According to HSE, corundum-type diindium trisulfide has a computed band gap of 1.46 eV. When In2S3 (I41/amd) is measured, the band gap is 2.1 eV. At the r²SCAN level, the (013) surface of ErMnAl (space group Imma) shows a work function of 3.78 eV. According to r2SCAN+rVV10, Sr₂Pd₃Bi₅ (space group Cmc2₁) has a computed band gap of 0.00 eV. According to r²SCAN, LaPd₂Ga₃ (space group P6/mmm) has a shear modulus of 51 GPa and a Young's modulus of 134 GPa. According to r²SCAN, TbCu₄Al₈ (space group I4/mmm) has a phonon-limited resistivity at 300 K along the best direction in r2SCAN, with any correction for spin-orbit coupling of 12.68 μΩ cm. At the r²SCAN level, double perovskite Ca₂InSbO₆ shows a volume of 12.5 Å³/atom. At the Boltzmann equation in r2SCAN, with Mn's mass set to 127.6 level, MgMnTe₂ (space group P4̄m2) (temperature: 300, mass of: Mn, mass: 127.6) (remark: without scattering by spins) shows a mean lattice thermal conductivity at 300 K by the Boltzmann equation in r2SCAN, with one element's mass changed of 7.03 W/(m K), a lattice thermal conductivity in its best direction at 300 K by the Boltzmann equation in r2SCAN, with one element's mass changed of 7.12 W/(m K), a lattice thermal conductivity in its worst direction at 300 K by the Boltzmann equation in r2SCAN, with one element's mass changed of 6.84 W/(m K), a ratio of the best direction's lattice thermal conductivity to the worst's at 300 K by the Boltzmann equation in r2SCAN, with one element's mass changed of 1.04, a mean lattice thermal conductivity with one isotope of each element at 300 K by the Boltzmann equation in r2SCAN, with one element's mass changed of 7.14 W/(m K) and a lattice thermal conductivity along a at 300 K by the Boltzmann equation in r2SCAN, with one element's mass changed of 7.12 W/(m K). According to r²SCAN, Ba₂CuS₃ (space group Cmcm) has a bulk modulus of 42 GPa. According to r²SCAN, beta-yttrium(III) fluoride has a lattice thermal conductivity in its best direction at 300 K by the Boltzmann equation in r2SCAN of 5.01 W/(m K). At the r2SCAN+rVV10 level, NdScGe (space group I4/mmm) shows a formation energy of -0.85 eV/atom. At the r2SCAN+rVV10 level, Ti₄CN (space group P2₁/c) shows a formation energy of -1.14 eV/atom. At the r²SCAN level, the half-Heusler yttrium platinum antimonide(100) surface shows a work function of 3.75 eV.